Q: What does r2SCAN meta-GGA give for BaZnTh2N4 (P-3m1)?
A: The ion-clamped dielectric constant is 6.93.

Q: What does r2SCAN meta-GGA give for orthorhombic rubidium vanadium molybdenum oxide RbVMoO₆ (Pnma, No. 62)?
A: The ion-clamped dielectric constant is 3.54, the lowest optic-mode frequency ω_opt,min is 39 1/cm, the highest optical phonon frequency for q → 0 including the nonanalytic term is 1040 1/cm, the greatest of the three principal refractive indices is 2.04 and the largest principal value of Z*(Mo) is 7.55 e.

Task: estimate the HSE06 hybrid DFT result for orthorhombic KCuO₂ (potassium cuprate(III)) (Cmcm, No. 63).
Answer: ion-clamped dielectric constant 3.42, lowest optical phonon frequency ω_opt(Γ) 96 1/cm and highest optical phonon frequency for q → 0 including the nonanalytic term 747 1/cm

Q: What does r2SCAN meta-GGA give for rhombohedral barium calcium zirconium oxide BaCa₃Zr₄O₁₂ (R3, No. 146)?
A: The ion-clamped dielectric constant is 4.30, the lowest optical phonon frequency ω_opt(Γ) is 103 1/cm, the highest optical phonon frequency for q → 0 including the nonanalytic term is 756 1/cm and the mean polar phonon frequency is 177 1/cm.

Q: What does r2SCAN meta-GGA give for orthorhombic BiSeI (bismuth selenide iodide) (Pmmn, No. 59)?
A: The ion-clamped dielectric constant is 12.85.

Task: estimate the r2SCAN meta-GGA result for tetradymite Bi₂Te₂S.
Answer: ion-clamped dielectric constant 17.80

Task: estimate the HSE06 hybrid DFT result for BaPb2Cl3F3 (P-62m).
Answer: ion-clamped dielectric constant 3.91, lowest optic-mode frequency ω_opt,min -36 1/cm and maximum vibrational wavenumber 261 1/cm

Q: What does DFT (PBEsol) give for monoclinic potassium copper gold sulfide KCuAu₂S₂ (P2₁/m, No. 11)?
A: The ion-clamped dielectric constant is 6.99, the lowest optical phonon frequency ω_opt(Γ) is 28 1/cm, the highest optical phonon frequency for q → 0 including the nonanalytic term is 412 1/cm and the frequency of K vibrating in phase with its periodic images is 72 1/cm.

Q: What does r2SCAN meta-GGA give for monoclinic VO₂F (vanadium dioxide fluoride) (Cc, No. 9)?
A: The ion-clamped dielectric constant is 4.78, the lowest optical phonon frequency ω_opt(Γ) is 73 1/cm, the highest optical phonon frequency for q → 0 including the nonanalytic term is 1054 1/cm and the mean polar phonon frequency is 164 1/cm.

Q: What does HSE06 hybrid DFT give for rhombohedral CaB₂S₄ (R3̄, No. 148)?
A: The ion-clamped dielectric constant is 4.27 and the lowest optical phonon frequency ω_opt(Γ) is 39 1/cm.

Q: What does r2SCAN meta-GGA give for tetragonal rubidium titanium fluoride RbTiF₅ (P4/m, No. 83)?
A: The ion-clamped dielectric constant is 2.15, the lowest optical phonon frequency ω_opt(Γ) is 38 1/cm, the highest optical phonon frequency for q → 0 including the nonanalytic term is 735 1/cm, the lowest polar phonon frequency is 82 1/cm and the birefringence in the static limit is 1.57.

Task: estimate the r2SCAN meta-GGA result for trigonal AlVO₄ (aluminium orthovanadate) (P3₁21, No. 152).
Answer: ion-clamped dielectric constant 2.92, lowest optical phonon frequency ω_opt(Γ) 29 1/cm and highest optical phonon frequency for q → 0 including the nonanalytic term 1052 1/cm

Q: What does r2SCAN meta-GGA give for monoclinic Mg₂C₂AsN₃ (C2, No. 5)?
A: The ion-clamped dielectric constant is 3.85, the lowest optic-mode frequency ω_opt,min is 1 1/cm, the highest optical phonon frequency for q → 0 including the nonanalytic term is 2392 1/cm and the total hyperbolic bandwidth is 232 1/cm.

Q: What does r2SCAN meta-GGA give for monoclinic AgPt(CN)₃ (Cc, No. 9)?
A: The ion-clamped dielectric constant is 3.19, the lowest optical phonon frequency ω_opt(Γ) is 24 1/cm and the highest optical phonon frequency for q → 0 including the nonanalytic term is 2290 1/cm.

Task: estimate the r2SCAN meta-GGA result for Li2TiWO6 (R3).
Answer: ion-clamped dielectric constant 4.29, lowest optical phonon frequency ω_opt(Γ) 182 1/cm, highest optical phonon frequency for q → 0 including the nonanalytic term 861 1/cm and mean polar phonon frequency 265 1/cm

Task: estimate the r2SCAN meta-GGA result for orthorhombic sodium copper phosphide Na₂CuP (Cmcm, No. 63).
Answer: ion-clamped dielectric constant 8.79, lowest optic-mode frequency ω_opt,min 108 1/cm, highest optical phonon frequency for q → 0 including the nonanalytic term 396 1/cm and frequency of Na vibrating in phase with its periodic images 158 1/cm